OZn, Pd substituting for Zn, charge 0, spin 1, about Cs symmetry, nucleus: O with 4 Zn at 1.98 to 2.00 Å, 3.06 Å from the atom with the most spin | r2SCAN on HSE06 geometries | ¹⁷O NQCC 0.20 MHz | Voronoi spin population of the atom 0.018 electrons
Ru in P6_3/mmc, S diffusing interstitially, in the fastest direction, within the (001) plane | r2SCAN+rVV10 + harmonic transition-state theory on rescaled r2SCAN geometries and vibrations (remark: not checked against measurements; the small cell strains the interstitial, raising its energy; the small cell strains the saddle, raising its energy; most of the impurity would be trapped at vacancies, so a measured diffusivity would be lower) | log10 of the diffusion coefficient in m²/s at 100 °C -18.6 | log10 of the diffusion coefficient in m²/s at 400 °C -13.1 | log10 of the diffusion coefficient in m²/s at 800 °C -10.5 | activation energy for diffusion from the Arrhenius slope at 400 °C 0.92 eV | base-10 logarithm of the Arrhenius prefactor for diffusion in m²/s at 400 °C -6.2
H at an interstitial site in amorphous In-Ga-Sn oxide (In:Ga:Sn = 4:1:1 at. ratio), 155-atom sample no. 2 | HSE06 (relaxed in HSE06) + transition-state theory with r2SCAN prefactors (remark: a learned potential made the glass; the activation energy is too high, to judge by measurements on In-Ga-Zn oxides) | Ea of defect diffusion in charge state +1, 100–400 °C 1.14 eV | log10 of the frequency factor D0 for diffusion in cm²/s, charge +1, 100–400 °C -2.0
H3PO4(aq) + GeF2(OH)(OSiH3)(aq) → P(O)(OH)2(OGeF2(OH))(aq) + SiH3(OH)(aq), undissociated molecules at 1 mol/L in pure water, no explicit solvent | LC-ωPBE-D3(BJ)/SMD//B3LYP-D4 (remark: checked against only a few measurements) | Gibbs free energy change for the reaction at 25 °C 15.8 kJ/mol
NiSi in Pnma, randomly placed Ru atoms on Ni sites, 6.2 per 100 lattice sites, or 12% of the Ni sites | r2SCAN on PBEsol geometries (remark: a cell changed shape, which a film might not allow) | approx. Ni share of PDOS(EF) 69 % | approx. Si share of PDOS(EF) 16 % | approx. Ru share of PDOS(EF) 14 %
Ir atom inserted into amorphous Zr2Al2O7, charge +1, mean over cells' lowest sites | r2SCAN meta-GGA (remark: a learned potential made the glass) | atoms-in-molecules (AIM) charge on Ir 0.48 e | total spin magnetic moment 0.0 μB
distorted cubic TaN(100) without adsorbates, surface Ta atom (bonded to 5 N, and to C of the adsorbate; 0.5 Å below the adsorbate-free surface's top heavy atom; one of 2 alike) beside intact adsorbed pyrrole, coverage 0.65 per nm² | PBEsol ΔSCF on r2SCAN+rVV10 geometries (remark: its lab check passed, but had no case like this; the thin slab distorts; the surface is metastable, as it has a lower form; the slab is probably too thin, so it may be 0.4 eV off) | Ta 4f7/2 chemical shift referenced to the substrate's own Ta 4f7/2 line -0.36 eV
NH2/H-terminated Si(100)-(2×1) (one of each per dimer, all NH2 on one side of the row), etch step (*Si)2(*SiH)Si(NH2) + HCl(g) → (*Si)2SiCl(NH2) + *SiH2 (HCl breaking the Si-Si dimer bond), 1.18 nm² cell | transition-state theory on r2SCAN+rVV10 (remark: this method missed its lab check on barriers; a higher saddle may lie on the way; a proton is already shared or passed in the adsorbed state) | base-10 logarithm of the first-order rate constant in s⁻¹ for reaction of the adsorbed reactant at 25 °C -8.4 | base-10 logarithm of the first-order rate constant in s⁻¹ for reaction of the adsorbed reactant at 250 °C 1.1 | base-10 logarithm of the first-order rate constant in s⁻¹ for reaction of the adsorbed reactant at 600 °C 6.2
4H-SiC in P63mc, F on C's site next to Si on C's site, 4H polytype, charge -1, C1 symmetry, atom: the defect's F, with 1 Si as neighbours | r2SCAN meta-GGA (remark: the structure may be metastable in r2SCAN) | on-site force constant along the stiffest axis (all other atoms fixed) 35.2 eV/Å² | middle eigenvalue of the on-site force-constant matrix with all other atoms held fixed 4.15 eV/Å² | on-site IFC (softest axis, other atoms fixed) 2.08 eV/Å²
α-phase AlF3(11-20), reaction AlI3* → Al vacancy + AlI3(g) at a top Al atom (originally bonded to 5 F), 1.39 nm² cell | ωB97M-V//r2SCAN+rVV10 (remark: not checked against measurements; a state may be metastable) | E_des of the etch product 2.56 eV
PTa in I4_1md, free-standing (001) nanofilm (thickness 0.57 nm), 4 atomic layers, unlike faces with the top one Ta-terminated, with 9 H atoms/nm² adsorbed in an ordered layer on the top face, 300 K, current along the less conductive in-plane <100> axis | r2SCAN meta-GGA (remark: not checked against measurements; the relaxation wasn't fully converged; magnetic here, unlike the bulk, perhaps spuriously; functionals differ widely on its moments) | Sharvin conductance per unit width with EF shifted by -0.2 eV 3.58 G₀/nm | Sharvin conductance per unit width with EF shifted by -0.1 eV 3.12 G₀/nm | Sharvin conductance per unit width with EF shifted by +0.1 eV 2.24 G₀/nm | Sharvin conductance per unit width with EF shifted by +0.2 eV 2.21 G₀/nm
β-phase Si3N4(0001) with 6.0 OH and 6.0 NH per nm² and 5.3 HCl per nm² adsorbed on it, removal of one surface atom as SiCl4(g), 1.50 nm² cell | HSE06//r2SCAN+rVV10 (remark: not checked against measurements; a rebuilt layer, which a real surface needn't reach; an upper bound; the starting surface has a lower form) | removal energy at the easiest site found, with any ligands taken from the surface 4.13 eV
amorphous In-Ga-Zn oxide (In:Ga:Zn = 3:1:1), O atom (neighbours Ga at 1.82 Å (which has 4 O), In at 2.08 Å (6 O), In at 2.13 Å (5 O)), defect-free, quenched sample 6, 1 eV broadening, energy scale calibrated to ZnO's measured peak | LAK with a full core hole on r2SCAN geometries (remark: such values missed their lab check; a learned potential made the glass) | O K-edge absorption threshold (taken at a cross-section of 0.25 Mb) 531.98 eV | O K-edge XAS centroid (528–548 eV) 538.46 eV | O K-edge XAS peak position (1st of 4 peaks) 533.7 eV | E_peak (O K-edge XAS, 2nd of 4 peaks) 536.0 eV | energy position of peak 3 of 4 in the O K-edge absorption spectrum 538.2 eV | energy position of peak 4 of 4 in the O K-edge X-ray absorption near-edge structure 541.4 eV
CH3OH(ads) → CH3O(ads) + H(ads) on Mo(321) at a CO precoverage of 9.0 nm⁻², 1.11 nm² cell | r2SCAN+rVV10//rev-vdW-DF2 (remark: the same calculation in rev-vdW-DF2 missed its lab check on clean surfaces' barriers; the layer has a lower arrangement that the search missed; the layer rearranges into a higher form than its reference, and a lower one may exist; the search may have missed a lower arrangement of the layer; any barrier to entering the layer is left out) | ETS relative to the gas-phase reactant -0.38 eV
low quartz (O2Si), F-Al pair (F(i)–Al(Si)), net spin 1 μB at charge +1 and 0 μB at charge 0 | HSE06 hybrid DFT (remark: the same atoms are lower as another defect; such values missed their lab check) | effective phonon energy ħΩ in charge state +1, along the +1/0 configuration coordinate 27 meV | structural relaxation energy of the q = 0 state from the atomic positions of the q = +1 state 1.19 eV | dimensionless Huang–Rhys coupling constant S for the defect relaxing in charge state 0 from its charge +1 geometry 27 | effective phonon energy ħΩ in charge state 0, along the +1/0 configuration coordinate 35 meV | luminescence band width at 0 K for capture of an electron by the defect with charge +1 0.66 eV
P on Cu's site in amorphous Cu50Zr50, mean over sites | RPBE on r2SCAN geometries (remark: not checked against measurements; a learned potential made the glass) | substitution energy relative to bulk P and bulk Cu -2.22 eV
otherwise clean silicon (001)-(2×1) surface whose top atomic layer is germanium, reaction Si2H5* → SiH(SiH3)* + H* (decomposition of an adsorbed fragment; the group's H moves to a surface Ge atom that is two bonds from its site, and its Si atom bonds to a surface Ge atom that is two bonds from its site) at the two atoms of one dimer (Ge-Si2H5 and Ge-H), 2.36 nm² cell | rev-vdW-DF2//r2SCAN+rVV10 (remark: not checked against measurements; the reference surface relaxed to a lower form) | ΔEr to the product at the lowest-energy site found -0.05 eV
In-Ga-Zn oxide (amorphous, 1:2:1 metal atomic ratio), Zn atom (bonded to 4 O; 3.12 Å from the defect) at an O vacancy with one H 3.9 Å away (charge -1; as H on metal; the missing O was bonded to 1 In and 2 Ga; the metals nearest to the vacant site are In at 1.4 Å, Ga at 1.7 Å, Zn at 2.2 Å, Ga at 2.8 Å and Zn at 3.6 Å) | r2SCAN meta-GGA (remark: such values missed their lab check; a learned potential made the glass; metals trap two of the electrons, and in HSE06 such forms are almost never as stable as charge +1) | ⁶⁷Zn quadrupole coupling C_Q (eQV_zz/h) 13.5 MHz | asymmetry parameter η of the electric field gradient tensor 0.58
gaseous SeH(OSiMe3), name: hydrido(trimethylsiloxo)selenium | ωB97M-V without VV10//ωB97X-D3(BJ) | permanent dipole moment 1.29 D
NH2 adsorbed on the Si/Ti-terminated Ti5Si3(0001) surface | rev-vdW-DF2 (remark: the program warned about an electronic state) | Bader net charge Q_ads -0.68 e | ΔΦ upon adsorption (1 adsorbate per 1.44 nm²) -0.27 eV | ω_max of the adsorbate (harmonic) 3227 cm-1
reaction cyclo[CCCHCHCHCH]* → CCHCHCHCHC* on Mo/Si-terminated tetragonal MoSi2(110) | harmonic transition-state theory on optB88-vdW//rev-vdW-DF2 (remark: the same calculation in rev-vdW-DF2 missed its lab check on barriers) | lg(k_fwd/s⁻¹) at 200 °C -7.5 | lg(k_fwd/s⁻¹) at 300 °C -3.8 | lg(k_fwd/s⁻¹) at 400 °C -1.2 | log10 of the reverse rate constant in s⁻¹ at 300 °C -3.7
vitreous Zn2SiO4, reaction Zn-O + HF → Zn-F + H-O of one molecule with one Zn-O bond, mean over 2 typical bonds | r2SCAN on r2SCAN+rVV10 geometries (remark: barely checked against measurements; a learned potential made the glass; probably about 0.2 eV too low, to judge by coupled cluster on molecules; the search is unsure in glasses with a metal; many such bonds gave no path; the molecule may have easier ways to react; at some sites the attacked bond doesn't fully break; at some sites a higher saddle may lie on the way) | reaction barrier measured from the free molecule and the empty glass 0.88 eV
germanium vacancy close to the Ge(001)/SiO2 interface, 2.0 Å into the Ge from interface 1, at a site bonded to 4 Ge | HSE06 hybrid DFT (remark: one site in one model; one charge is only metastable; not converged with the cell's size; this method missed its lab check) | defect level (-2/-3) above EV of germanium 1.04 eV | distance of the (-2/-3) trap level below EC of Ge -0.38 eV | trap energy ET − EV for the -2/-3 transition, with respect to the a-SiO2 valence band 4.43 eV | trap level (-2/-3) below EC of a-SiO2 3.04 eV | defect level (-3/-4) above EV of germanium 1.16 eV | distance of the (-3/-4) trap level below EC of Ge -0.49 eV
ordered Ga0.875Al0.125As in F-43m, Sb substituting for Al, an ordered alloy | HSE06 hybrid DFT | zero-phonon transition energy for hole capture by the q = +1 defect 0.86 eV | lattice relaxation energy for hole capture by the +1 charge state 0.22 eV | average phonon energy for hole capture in charge state +1 23 meV | lower bound on the Huang–Rhys factor S for hole capture in charge state +1 9.5 | classical energy barrier for hole capture by multiphonon emission at charge +1 0.46 eV | PL peak position for radiative hole capture by the +1 charge state 0.64 eV
gas-phase cleavage of Cr(C2H4)(CO)4⁺ into Cr(CO)4 and C2H4 with charge retention on C2H4 | ωB97M-V//ωB97X-D3(BJ) (remark: not checked against measurements; far from the other functionals; the double hybrid and the other functionals disagree; a ground state's spin is unsure) | ΔE_diss(0 K) 4.60 eV
amorphous InGaZnO4 capped with amorphous Al2O3, model's only O atom bonded to two Al, one In and one Zn in the amorphous Al2O3 in a stack | PBEsol on HSE06 geometries (remark: atoms' shifts narrowly missed their lab check; one small model of the interface) | O 1s binding energy shift without final-state screening, with zero at the mean line inside the amorphous Al2O3 film 0.88 eV
CN4Si2 in Aea2, Ru substituting for C | HSE06 hybrid DFT (remark: a further charge may be stable; the carriers may be the host's own; a charge may not be stable) | q_min (lowest stable charge state) -4 e
zincblende SZn in F-43m, Ta in an interstitial position | DD-RSH-CAM (remark: a lower state may be missing; a charge may not be stable; a further charge may be stable; this method missed its lab check) | max. stable charge state q 5 e
zinc-blende CdTe in F-43m, vacancy of Cd next to a vacancy of Cd, charge -2 | r2SCAN meta-GGA (remark: such values missed their lab check, which had only other elements) | initial-state Te 3d core-level binding energy shift relative to the pristine crystal for an atom 4.6 Å from the defect center -0.92 eV | initial-state Te 3d core-level binding energy shift relative to the pristine crystal for an atom 4.9 Å from the defect center -0.66 eV | Cd 3d ΔBE (initial state, defective minus perfect crystal, 2-atom average at 5.0 Å from the defect center) -0.63 eV | Cd 3d ΔBE (initial state, defective minus perfect crystal, 2-atom average at 5.9 Å from the defect center) -0.63 eV | Cd 3d ΔBE (initial state, defective minus perfect crystal, 2-atom average at 6.0 Å from the defect center) -0.56 eV | initial-state Cd 3d core-level binding energy shift relative to the pristine crystal for an atom 6.8 Å from the defect center -0.57 eV
an extra Au atom in fluorosilicate glass (SiOF) with 7% F, Fermi level at mid-gap | HSE06 on r2SCAN geometries (remark: not checked against measurements; the glass is a bond-switching model) | ground-state charge state 1 e
initially bare amorphous HfO2, then modified (O replaced by 2 Cl: 7.5 per nm²), recoil ejection of HfCl3 from the surface, kick along the outward normal to the group HfCl3 as a whole, which has 3 Hf-Cl bonds to the surface and whose Hf lies 1.39 Å below the highest atom, 1.19 nm² cell at 0 K, one trajectory after a recoil of 4.456 eV, the departing fragment being the kicked atoms with any ligands that hung on them, less any that have broken away | r2SCAN molecular dynamics (remark: a learned potential made the glass) | surface-ward force on the departing fragment at 266.04 fs 0.16 eV/Å | surface-ward force on the departing fragment at 317.03 fs 0.90 eV/Å | surface-ward force on the departing fragment at 377.03 fs 0.00 eV/Å | surface-ward force on the departing fragment at 437.03 fs -0.47 eV/Å | surface-ward force on the departing fragment at 497.03 fs 0.99 eV/Å | surface-ward force on the departing fragment at 560.03 fs 0.57 eV/Å
an O vacancy near the interface of amorphous La2O3 on amorphous SiO2, 3.3 Å into the amorphous SiO2 from interface 2, at a site bonded to 2 Si | HSE06 hybrid DFT (remark: one site in one model; shallow levels aren't counted; a nearby site is lower; a lower state of another sort isn't counted) | preferred charge state for a Fermi level at the valence band top of amorphous La2O3 2 e | charge state of lowest formation energy at the conduction band minimum of amorphous La2O3 0.00 e